DFT results

When an N atom (bonded to 3 Si at 1.71 to 1.83 Å; 3.4 Å from the defect's centre; 0.4 Å into the amorphous SiO2 from the interface) at a Si dangling bond (backed by three Si) (charge -1; 1.0 Å into the Si from the interface) in a stack of nitrided SiO2 on Si(001) is calculated with r²SCAN ΔSCF on HSE06 geometries (remark: atoms' shifts narrowly missed their lab check; one small model of the interface), the core-level N 1s binding-energy shift (relative to the same atom without the defect) is -0.55 eV. We ran B3LYP-D4/C-PCM with no outer waters on [Hg(C$_{2}$H$_{3}$N$_{3}$)(H$_{2}$O)$_{5}$]²⁺ dissolved in water (octahedral, singlet, ligand bound by 1 ring N, protonated at ring N; ligand, in any protonation state: 1,2,4-triazole) and found that its O-H bond length of the most positive H is 0.973 Å, its zero-point energy is 474.7 kJ/mol and its coordination number of Hg is 6. We ran r²SCAN + Landauer transport on the fcc Ir(111) / 7 atomic planes of N-terminated rock-salt TiN(111) / fcc Ir(111) junction (listed from the bottom up, matched at 16:13:16 surface cells, strained by up to 0.5%, each crystal's close-packed rows turned from the last one's by 14° then 14°, the two leads twinned) (remark: this method missed its lab check on sharp joins of pure metals; an idealized interface; a lower structure may exist) and found that its specific resistance is 2.21 fΩ m², its mean electron reflection probability is 80.6 % and its Landauer conductance per area is 0.3651 ×10¹⁵ S/m². We ran ωB97M-V//ωB97X-D3(BJ) on the gas-phase dissociation CoCl2(SMe2)⁺ → CoCl(SMe2) + Cl⁺ (remark: not checked against measurements; a ground state's spin is unsure) and found that its dissociation energy at 0 K is 7.51 eV. When a surface Mo atom (bonded to 2 O and 10 Mo, and to Cl of the adsorbate; 1.1 Å below the adsorbate-free surface's top heavy atom) beside reacted Si(nPr)Cl3 (split into C3H7Cl2Si (on O) and Cl (on Mo)) on Mo(110) slab with a p(2×1) array of O adatoms in threefold-coordinated hollows (½ monolayer) (surface coverage 0.89 nm⁻²) is calculated with PBEsol ΔSCF on r²SCAN+rVV10 geometries (remark: its lab check passed, but had no case like this; other products may be lower), the core-level Mo 3d5/2 binding energy (from the Fermi level, calibrated to one measured line) is 228.27 eV and the core-level Mo 3d5/2 binding-energy shift (relative to the substrate's own line) is 0.37 eV. When a Na interstitial defect (Na$_{i}$) in cubic Sc$_{2}$O$_{3}$ (No. 206) is calculated with r2SCAN meta-GGA (remark: a lower state may be missing), the unpaired electrons (charge +1) is 0.0, the unpaired electrons (charge 0) is 1 and the local moment on the Na atom (charge 0, in its PAW sphere) is 0.00 μB. When CF2 adsorbed on bare Ru(0001) (coverage 0.99 per nm², intact) is calculated with RPA@PBEsol//r²SCAN+rVV10 (remark: not checked against measurements), the adsorption energy (negative if bound) is -2.13 eV. When the gas-phase dissociative ionization e⁻ + HfMeF2 → HfF2⁺ + CH3 + 2 e⁻ is calculated with ωB97M-V//ωB97X-D3(BJ) (remark: not checked against measurements), the thermochemical threshold energy at 0 K is 10.73 eV. We ran ωB97M-V/C-PCM//B3LYP-D4 on the HfF$_{3}$-OSi(OH)$_{3}$ + HF$_{2}$⁻ reaction in water (Hf–O bond breaking, Hf silicate cluster model) (3 additional explicit water molecules, 1 M etchant, pathway in which the metal first binds the incoming group) (remark: this method missed its lab check; includes the metal's uptake of water; the metal may hold too few waters; forms with a further bridge, which can be much lower, were left out) and found that its Gibbs energy of the product complex relative to the separated reactants (25 °C) is -181.2 kJ/mol. When an H atom (of a hydroxyl; nearest O at 0.962 and 2.98 Å; its O has Zn at 2.05 Å (which has 4 O), In at 2.16 Å (5 O)) at interstitial H (charge -1; as a hydroxyl; nearest metals Zn at 2.7 Å, In at 2.8 Å, Ga at 2.8 Å, In at 3.0 Å and Zn at 3.1 Å) in amorphous InGaZnO$_{4}$ with a low mass density of 5.24 g cm⁻³ is calculated with LAK on r²SCAN geometries (remark: such values missed their lab check, which had only other elements; a learned potential made the glass; metals trap two of the electrons, and in HSE06 such forms are almost never as stable as charge +1; includes a lasting rearrangement of the glass), the quadrupole coupling C_Q of ²H is 0.318 MHz and the field-gradient asymmetry η is 0.04. We ran rev-vdW-DF2 on r²SCAN+rVV10 geometries on one Ir atom on freestanding graphene containing a 55-77 Stone-Wales defect (remark: not checked against measurements; the atom heals the defect; the highest hop lies on one face, not in the crossing) and found that its barrier to pass through the sheet from where it lands is 2.06 eV. When Os2Al3-type Os2Al3(110) with a flat, clean surface ((1×1) slab) is calculated with r²SCAN + Boltzmann transport (remark: this method missed its lab check on pure metals), the diffuseness 1 - p of electron scattering (share of drift momentum lost, 0 if specular) is 0.318, the added resistivity times thickness per surface of a thick film (averaged over current directions) is 18.39 μΩ cm nm, the added resistivity times thickness per surface of a thick film (current along [1-10]) is 12.53 μΩ cm nm, the added resistivity times thickness per surface of a thick film (current along [001]) is 24.23 μΩ cm nm, the diffuseness 1 - p of electron scattering (share of drift momentum lost, 0 if specular) (before relaxation) is 0.273 and the added resistivity times thickness per surface of a thick film (if it were fully diffuse) is 57.82 μΩ cm nm.